Computed values

Li$_{2}$Au$_{2}$I$_{5}$Br$_{3}$ in P1 (spin polarization neglected) was studied in r2SCAN+rVV10, where its density equals 5.79 g/cm³ and its cohesive energy equals 2.47 eV/atom.
BeCr$_{2}$S$_{4}$ in Pnma was studied in HSE06, where its largest atomic moment equals 2.85 μB and its magnetisation equals 0.61 T.
Cs$_{3}$Ag$_{2}$AuBi$_{2}$ in C2/m was studied in PBE, where its formation energy equals -0.33 eV/atom.
Mn$_{6}$FeOsIr$_{2}$ in I4$_{1}$md was studied in r2SCAN, where its largest atomic moment equals 3.75 μB, its magnetisation equals 0.00 T, its size of the spin polarisation at Fermi level equals 0.0 % and its lead of parallel spins over the best other order equals -374 meV per magnetic atom.
Li$_{2}$FeH$_{7}$ in Fmm2 was studied in r2SCAN, where its largest atomic moment equals 0.82 μB, its magnetisation equals 0.00 T and its lead of parallel spins over the best other order equals -3 meV per magnetic atom.
Within r2SCAN, Zr$_{2}$Co$_{2}$BeSi in Pmc2$_{1}$ is found to have a bulk modulus of 156 GPa.
Within r2SCAN, Ba$_{3}$Bi$_{2}$O$_{6}$ in I4/mmm is found to have a formation energy of -2.18 eV/atom.
Within r2SCAN, Hf$_{6}$SnSi$_{2}$ in P$\bar{6}$ (spin polarization neglected) is found to have a computed band gap of 0.00 eV.
Mg$_{5}$Ni$_{3}$Ga$_{2}$ in Cmcm (spin polarization neglected) was studied in r2SCAN, where its density equals 4.36 g/cm³, its cohesive energy equals 2.96 eV/atom and its states at Fermi level equals 0.449 per eV per atom.
dicopper tin trisulfide in C222 was studied in r2SCAN+rVV10, where its magnetic moment equals 0.00 μB/atom.
BaNdFe$_{2}$O$_{5}$ in P4/mmm was studied in r2SCAN+U (remark: 4f moments left out), where its largest atomic moment equals 3.70 μB, its magnetisation equals 0.00 T and its lead of parallel spins over the best other order equals -120 meV per magnetic atom.
LiCa$_{2}$FeN$_{2}$ in P4$_{2}$/mcm was studied in HSE06, where its computed least direct gap equals 1.43 eV and its density equals 3.02 g/cm³.
BiAuS$_{2}$ in P3$_{1}$21 was studied in r2SCAN+rVV10, where its magnetic moment equals 0.00 μB/atom.
Within G0W0 with the Bethe-Salpeter equation (from r2SCAN), K$_{2}$(ClO$_{2}$)(ClO$_{4}$) in P2$_{1}$/m is found to have a computed optical gap by G0W0 and the Bethe-Salpeter equation of 3.82 eV, an energy of the lowest direct exciton by G0W0 and the Bethe-Salpeter equation of 3.83 eV and a computed binding energy of the exciton that the optical gap counts of 3.51 eV.
Within r2SCAN, selenium(IV) oxide in Ama2 is found to have a formation energy of -0.69 eV/atom. As measured, SeO2 (P42/mbc) has a formation enthalpy of -225.4 kJ/mol (298 K).
Within r2SCAN+U, with Eu²⁺ and U = 5 eV, EuYF5 in P4/nbm is found to have a band gap with the 4f electrons by r2SCAN+U of 3.31 eV.